formula, space group, case, functional, remark, result
NbVI6, P-31m, "neutral H interstitial, 24-atom cell", r2SCAN+D3(BJ), -, total magnetic moment per cell 6.998 μ_B; maximum local spin moment 2.577 μ_B
orthorhombic CrO8SbSc2, No. 65, "calcium dopant on a scandium site, substituted fraction x = 1/8", HSE06 hybrid DFT, doubtful, total magnetic moment per cell 3 μ_B
chalcopyrite zinc tin arsenide, -, "manganese dopant on a zinc site, substituted fraction x = 1/8", WC, -, total magnetic moment per cell 4.926 μ_B; maximum local spin moment 4.222 μ_B
UScS3, Cmcm, "Cd substituting for Sc, 1 in 6", HISS, -, total magnetic moment per cell 16.5 μ_B; maximum local spin moment 2.509 μ_B
kutnahorite (C2CaMnO6), -, "iron dopant on a manganese site, substituted fraction x = 1/4", BEEF-vdW, -, total magnetic moment per cell 19 μ_B; maximum local spin moment 4.537 μ_B
ClScSe, -, "neutral scandium vacancy in a sheet, 36-atom supercell", r2SCAN meta-GGA, -, total magnetic moment per cell 1 μ_B; maximum local spin moment 0.504 μ_B
monoclinic RbS5Tl, No. 8, "chlorine dopant on a sulfur site (site 3 of 3), substituted fraction x = 1/20", DFT-LDA, -, total magnetic moment per cell 1 μ_B; maximum local spin moment 0.200 μ_B
tetragonal cadmium indate (CdIn2O4), No. 141, "sodium dopant on a cadmium site, substituted fraction x = 1/4", DFT (PBEsol), -, total magnetic moment per cell 1 μ_B; maximum local spin moment 0.120 μ_B
rhombohedral BaCr2O8Tl2, No. 166, "neutral thallium vacancy, 26-atom supercell", r2SCAN+rVV10, "doubtful: the moment doesn't fit the electron count, so bands are partly filled on this k-mesh", total magnetic moment per cell 0.875 μ_B; maximum local spin moment 0.253 μ_B
tetragonal AsIn3PSb, No. 115, "neutral phosphorus vacancy (site 1 of 2), 24-atom supercell", DFT (PBEsol), doubtful, total magnetic moment per cell 0.415 μ_B; maximum local spin moment 0.029 μ_B
tetragonal AlBN2, No. 115, "neutral nitrogen vacancy (next to 4 B), 32-atom supercell", DD-r2SCANH, doubtful, total magnetic moment per cell 0.250 μ_B; maximum local spin moment 0.029 μ_B
orthorhombic CdCu2S4Si, No. 31, "tantalum dopant on a copper site, substituted fraction x = 1/8", Hartree-Fock, -, total magnetic moment per cell 2 μ_B; maximum local spin moment 1.045 μ_B
tetragonal Al2Ru, No. 139, "bismuth dopant on an aluminum site, substituted fraction x = 1/18", MVS, doubtful, total magnetic moment per cell 2 μ_B; maximum local spin moment 0.304 μ_B
rhombohedral Cs2F6NaV, No. 166, "lead dopant on a vanadium site (site 1 of 2), substituted fraction x = 1/4", TASK, -, total magnetic moment per cell 5 μ_B; maximum local spin moment 1.914 μ_B
trigonal In2NP, No. 156, "tin dopant on a phosphorus site (site 3 of 4), dopant: Sn, 25%", SCAN0, doubtful: the cell isn't fully relaxed, total magnetic moment per cell 0.333 μ_B; maximum local spin moment 0.152 μ_B
wurtzite-stannite Cu2ZnGeS4, Pmn21, "Ir substituting for Zn, 1 in 4", mTASK, -, total magnetic moment per cell 1 μ_B; maximum local spin moment 0.635 μ_B